DFT results

Crystal  System  Theory  Remark  Result
[Pb(H2O)6]²⁺ + C3H4N2 ⇌ [Pb(C3H4N2)(H2O)5]²⁺ + H2O in water  ligand, in any protonation state: pyrazole  PBE0-D3(BJ)/SMD//B3LYP-D4 with 12 explicit outer waters  the same calculation in ωB97M-V/SMD missed its lab check; the method's mean absolute error on like measurements is 2.2 log units  log10 of the complex formation constant at 25 °C 1.0
aqueous equilibrium [Cu(CN)3]²⁻ + CN⁻ ⇌ [Cu(CN)4]³⁻  ligand, in any protonation state: cyanide  PBE0-D3(BJ)/SMD//B3LYP-D4 with 12 explicit outer waters  the same calculation in ωB97M-V/SMD missed its lab check; the method's mean absolute error on like measurements is 2.2 log units  log10 of the complex formation constant at 25 °C 0.3
the aqueous equilibrium [Mn(NH3)3(H2O)3]²⁺ + NH3 ⇌ [Mn(NH3)4(H2O)2]²⁺ + H2O  -  r2SCAN-D4/SMD//B3LYP-D4 with 12 explicit outer waters  the same calculation in ωB97M-V/SMD missed its lab check; the method's mean absolute error on like measurements is 1.9 log units  log10 of the complex formation constant at 25 °C 1.2
the aqueous equilibrium [Au(H2O)2]⁺ + C3H3N2⁻ ⇌ [Au(C3H4N2)(OH)] + H2O  ligand, in any protonation state: imidazole  ωB97M-V/SMD//B3LYP-D4 with no outer waters  this method missed its lab check; the method's mean absolute error on like measurements is 8.1 log units  log10 of the complex formation constant at 25 °C 27.0; standard Gibbs free energy change for the reaction at 25 °C -154.4 kJ mol⁻¹
complexation equilibrium [Zn(H2O)6]²⁺ + H2NSO3⁻ ⇌ [Zn(H2NSO3)(H2O)5]⁺ + H2O in water  ligand, in any protonation state: sulfamate  r2SCAN-D4/SMD//B3LYP-D4 with 12 explicit outer waters  the same calculation in ωB97M-V/SMD missed its lab check; the method's mean absolute error on like measurements is 1.9 log units; a structure keeps a stray imaginary mode  log10 of the complex formation constant at 25 °C 1.5
complex-formation step [Mn(HO2)(H2O)5]⁺ + HO2⁻ → [Mn(HO2)2(H2O)4] + H2O in aqueous medium  ligand, in any protonation state: peroxide  PBE0-D3(BJ)/SMD//B3LYP-D4 with no outer waters  the same calculation in ωB97M-V/SMD missed its lab check; the method's mean absolute error on like measurements is 8.8 log units  log10 of the complex formation constant at 25 °C 6.7
formation of [Ga(CHN4)(H2O)5]²⁺ from [Ga(H2O)6]³⁺ and CHN4⁻ in aqueous solution with release of H2O  ligand, in any protonation state: tetrazolate  ωB97M-V/SMD//B3LYP-D4 with 12 explicit outer waters  this method missed its lab check; the method's mean absolute error on like measurements is 1.8 log units  log10 of the complex formation constant at 25 °C 3.9; standard Gibbs free energy change for the reaction at 25 °C -22.3 kJ mol⁻¹
F⁻ coordination to aqueous [TiF(H2O)5]²⁺ forming [TiF2(H2O)4]⁺ and releasing H2O  -  ωB97M-V/SMD//B3LYP-D4 with no outer waters  this method missed its lab check; the method's mean absolute error on like measurements is 8.1 log units  log10 of the complex formation constant at 25 °C 22.3; standard Gibbs free energy change for the reaction at 25 °C -127.6 kJ mol⁻¹
formation of [Co(C2H3O2)(H2O)5]²⁺ from [Co(H2O)6]³⁺ and C2H3O2⁻ in aqueous solution with release of H2O  ligand, in any protonation state: acetate  PBE0-D3(BJ)/SMD//B3LYP-D4 with no outer waters  the same calculation in ωB97M-V/SMD missed its lab check; the method's mean absolute error on like measurements is 8.8 log units  log10 of the complex formation constant at 25 °C 18.5
complex formation equilibrium [Co(H2O)6]³⁺ + C2H7NO ⇄ [Co(C2H7NO)(H2O)4]³⁺ + 2 H2O in aqueous medium  ligand, in any protonation state: ethanolamine  PBE0-D3(BJ)/SMD//B3LYP-D4 with no outer waters  the same calculation in ωB97M-V/SMD missed its lab check; the method's mean absolute error on like measurements is 8.8 log units  log10 of the complex formation constant at 25 °C 17.0
aqueous-phase reaction [Zn(H2O)6]²⁺ + C2H6O2 → [Zn(C2H6O2)(H2O)4]²⁺ + 2 H2O  ligand, in any protonation state: ethylene glycol  ωB97M-V/C-PCM//B3LYP-D4 with no outer waters  the same calculation in ωB97M-V/SMD missed its lab check  log10 of the complex formation constant at 25 °C 0.3
complex formation equilibrium [Bi(NH3)2(H2O)6]³⁺ + NH3 ⇄ [Bi(NH3)3(H2O)3]³⁺ + 3 H2O in aqueous medium  -  ωB97M-V/C-PCM//B3LYP-D4 with no outer waters  the same calculation in ωB97M-V/SMD missed its lab check  log10 of the complex formation constant at 25 °C 1.9
reaction [Al(H2O)6]³⁺ + NH2OH ⇌ [Al(NH2OH)(H2O)5]³⁺ + H2O in aqueous solution  ligand, in any protonation state: hydroxylamine  PBE0-D3(BJ)/SMD//B3LYP-D4 with no outer waters  the same calculation in ωB97M-V/SMD missed its lab check; the method's mean absolute error on like measurements is 8.8 log units  log10 of the complex formation constant at 25 °C 5.8
aqueous equilibrium [Sc(H2O)7]³⁺ + Cl⁻ ⇌ [ScCl(H2O)7]²⁺  -  PBE0-D3(BJ)/SMD//B3LYP-D4 with 12 explicit outer waters  the same calculation in ωB97M-V/SMD missed its lab check; the method's mean absolute error on like measurements is 2.2 log units  log10 of the complex formation constant at 25 °C -6.5
aqueous-phase equilibrium with reactants [Ag(H2O)4]⁺ + C2H7NO and products [Ag(C2H7NO)(H2O)]⁺ + 3 H2O  ligand, in any protonation state: ethanolamine  r2SCAN-D4/SMD//B3LYP-D4 with 12 explicit outer waters  the same calculation in ωB97M-V/SMD missed its lab check; the method's mean absolute error on like measurements is 1.9 log units  log10 of the complex formation constant at 25 °C 3.9
complex-formation step [Au(H2O)2]⁺ + C6H4N3⁻ → [Au(C6H4N3)(H2O)] + H2O in aqueous medium  ligand, in any protonation state: benzotriazole  DLPNO-CCSD(T)/CBS//B3LYP-D4 plus ωB97M-V/SMD solvation with no outer waters  the same calculation in ωB97M-V/SMD missed its lab check; the method's mean absolute error on like measurements is 9.5 log units  log10 of the complex formation constant at 25 °C 20.1